Simulation summary

## Sn$_3$S$_4$Se$_2$ [P3m1, No. 156]
LDA results
remark: doubtful: it includes the strain energy of another functional's geometry
formation energy from the elements: -0.44 eV atom⁻¹